At the r²SCAN+rVV10 level, C16H14O6 (Pba2) shows an electron density of states mass of 5.6 m_e, an effective density of conduction states at 300 K of 3.4e+20 per cm³, a distance to the next conduction band of 0.00 eV, a hole mass of 12 m_e, a hole density of states mass of 9.3 m_e and an effective density of valence states at 300 K of 7.1e+20 per cm³.
At the r2SCAN level, LaPt3As (I4mm) shows an electrons per atom (filled shells, La 5d) of 2.1, a band centre from the Fermi level (filled shells, La 5d) of -3.23 eV, an electrons per atom (filled shells, La 4f) of 0.2, a band centre from the Fermi level (filled shells, La 4f) of -2.26 eV, an electrons per atom (filled shells, Pt 5d) of 8.9 and a band centre from the Fermi level (filled shells, Pt 5d) of -3.57 eV.